Calculated properties

3C-SiC, Ga_Si, charge -1, defect conc. 1E20 cm-3, w/o free-carrier scattering by HSE06 (partly with r2SCAN force constants) + T-matrix and Boltzmann transport (remark: the same calculation in r2SCAN missed its lab check on dopants that give free carriers; the defect's scattering is probably a little low; may not be converged in the phonon mesh) => reduction of the lattice thermal conductivity at 300 K 52 %, added thermal resistivity at 300 K 2.0 m K/kW
the reaction Co(acac)3* → Co(acac)2* + acac* on Si-terminated CoSi2(111), acac: acetylacetonate by harmonic transition-state theory on rev-vdW-DF2 (remark: this method missed its lab check on barriers; DFT didn't follow the whole path) => log10 of the forward rate constant in s⁻¹ (200 °C) 6.2, log10 of the forward rate constant in s⁻¹ (300 °C) 7.6, log10 of the forward rate constant in s⁻¹ (400 °C) 8.6, log10 of the backward rate constant in s⁻¹ (300 °C, per site at unit coverages) -4.3, log10 of the reaction probability per collision from the gas (300 °C) -5.5
V_O in an o-phase Hf0.5Zr0.5O2 MIM capacitor (TiN(111) electrodes, 5.6 added O per nm²), site bound to 2 Hf and 2 Zr in the o-Hf0.5Zr0.5O2 layer, 6.7 Å away from the electrode's terminating plane at interface 2, defect density 6.3 × 10¹³ cm⁻² by LAK (remark: one site in one model) => number of Bader electrons that the electrode gains from the defect 0.00
the reaction C2H6* → 2 CH3* on Si-terminated NiSi2(111) by harmonic transition-state theory on optB88-vdW//rev-vdW-DF2 (remark: the same calculation in rev-vdW-DF2 missed its lab check on barriers) => log10 of the forward rate constant in s⁻¹ (200 °C) -9.8, log10 of the forward rate constant in s⁻¹ (300 °C) -5.9, log10 of the forward rate constant in s⁻¹ (400 °C) -3.1, log10 of the backward rate constant in s⁻¹ (300 °C, per site at unit coverages) -13.7, log10 of the reaction probability per collision from the gas (300 °C) -17.7
non-crystalline SiO2 with 4.1 surface OH per nm², reaction O-SiMe2(NMe2)* + H2O → O-SiMe2(OH)* + HNMe2 (co-reactant's ligand exchange; following O-H* + SiMe2(NMe2)2 → O-SiMe2(NMe2)* + HNMe2; the grafted Si is bonded to one O of the surface), surface cell area 1.45 nm² by ωB97M-V//r2SCAN+rVV10 (remark: not checked against measurements; one patch of a glass that a learned potential made) => adsorption energy before reaction (negative if bound) -0.53 eV, reaction energy (from the separated reactants to the separated products) -0.43 eV, reaction energy (from the separated reactants to the adsorbed products, before desorption) -0.80 eV, desorption energy of the gaseous product 0.37 eV
ordered Hf0.5Zr0.5O2 (No. 7), O_i-O_i complex, polar orthorhombic phase, Hf and Zr in alternate (001) planes, charge -1, spin 1/2, about C1 symmetry, nucleus: O with 1 O at 2.01 Å, 2 Zr at 2.06 to 2.10 Å and 1 Hf at 2.31 Å, part of the defect, 2.01 Å from the atom with the most spin by PBEsol on HSE06 geometries (remark: this charge is never the stable one) => isotropic ¹⁷O hyperfine coupling a -62.3 MHz, axial ¹⁷O hyperfine coupling b (A∥ = a + 2b) -56.5 MHz, quadrupole coupling eQVzz/h of ¹⁷O -5.57 MHz, net spin on the atom (in its Voronoi cell) 0.357 electrons
the reaction Rh(EtCp)(chd)* + O* → Rh(cyclo[C(CHCH3)CHCHCHCH])(chd)* + OH* on Rh(211), chd: 1,3-cyclohexadiene by RPBE//rev-vdW-DF2 (remark: this method puts whole depositions too far uphill) => reaction energy (each species adsorbed separately) -1.38 eV
non-crystalline In2O3, O atom (bonded to 4 In; 3.05 Å from the defect) at interstitial H (charge -1; as H on metal; nearest metals In at 1.9 Å, In at 2.0 Å, In at 2.9 Å, In at 3.0 Å and In at 3.2 Å) by r²SCAN (remark: not checked against measurements; a learned potential made the glass; usually not the lowest form at this charge; without the cell's charged background, about 0.2 eV higher per unit of positive charge; with the core hole its sign may differ) => initial-state O 1s binding-energy shift (relative to its element's mean in the defect-free film) 0.09 eV, initial-state O 1s binding-energy shift (relative to the same atom without the defect) 0.30 eV